Compound & Symmetry & System & Method & Remark & Compression modulus [GPa] \\
\hline
NaLa$_{2}$TlSe$_{3}$S & P1 & - & PET-MAD-S 1.6 (machine-learned potential) & - & 36 \\
Pb$_{2}$As$_{2}$S$_{3}$Po$_{2}$ & P-3m1 & - & r²SCAN+rVV10 & - & 44 \\
ordered Mg$_{0.6}$Zn$_{0.4}$S$_{0.4}$Te$_{0.6}$ & Imm2 & - & PET-MAD-S 1.6 (machine-learned potential) & - & 47 \\
MnFe$_{3}$PdPt$_{5}$ & Pmm2 & with the lattice vectors of MnFe$_{3}$PdNi$_{5}$ & DFT (r2SCAN) & doubtful: it relaxed to a cell whose proportions differ from the given one's by over 8% & 484 \\
Zr$_{2}$Co$_{2}$Sn & P4/mbm & - & MACE-MPA-0 (machine-learned potential) & - & 136 \\
CaCo$_{5}$ & P6/mmm & - & DFT (PBEsol) & - & 146 \\
NbPtAg$_{3}$Pd & C2/m & - & SevenNet-0 (machine-learned potential) & - & 145 \\
TiRu$_{4}$Ge$_{3}$ & I4/mmm & - & PET-OMat-S (machine-learned potential) & - & 211 \\
CoPt$_{3}$ & P4/mmm & - & DFT (PBEsol) & - & 270 \\
SrLi2Au2Al2 & R-3m & on the lattice of SrMg2Au2Al2 & hybrid DFT (HSE06) & - & 29 \\
CdZn$_{5}$S$_{5}$Se & P3m1 & - & PET-OMAD-S (machine-learned potential) & - & 70 \\
ZrMnNi$_{6}$ & P4/mmm & - & MACE-MPA-0 (machine-learned potential) & - & 188 \\
TiPd$_{4}$Ge$_{3}$ & I4/mmm & - & DFT (PBEsol) & - & 154 \\
Cs2ZnSi & Cmcm & - & DFT (PBEsol) & - & 15 \\
Zn$_{2}$Sn$_{2}$HgTe$_{5}$ & P1 & - & PET-OMAD-S (machine-learned potential) & - & 25 \\
CaMgZnSi2 & I-4m2 & - & DFT (PBEsol) & - & 64 \\
Ti$_{7}$Mo & P4/mmm & - & SevenNet-0 (machine-learned potential) & doubtful: it relaxed to a cell whose proportions differ from the given one's by over 8% & 118 \\
Fe2As2O7 & P21/c & - & MACE-MPA-0 (machine-learned potential) & doubtful: it relaxed to a cell whose proportions differ from the given one's by over 8% & 71 \\
Sr$_{2}$Hf$_{2}$ZrO$_{8}$ & C2/m & - & MACE-MPA-0 (machine-learned potential) & - & 103 \\
Mo3Pt2NiSi3 & P3m1 & - & hybrid DFT (HSE06) & - & 198 \\
CaIr$_{2}$Pb$_{7}$ & I4/mmm & with the lattice vectors of CaIr$_{2}$In$_{7}$ & DFT (PBEsol) & - & 132 \\
Pb$_{5}$Sn$_{2}$Se$_{7}$ & Immm & Immm ordered phase, 43% dissimilar pairs & GFN1-xTB (tight binding) & - & 96 \\
Mg3Zn5S6Se2 & P3m1 & - & PET-MAD-S 1.6 (machine-learned potential) & - & 64 \\
MnCo$_{2}$ & Fd-3m & with the lattice vectors of TiCo$_{2}$ & DFT (PBEsol) & - & 178 \\